Computed values

Q: What does DFT-r2SCAN give for monoclinic barium metagermanate (C2/c)?
A: The non-SOC r2SCAN band gap is 4.07 eV.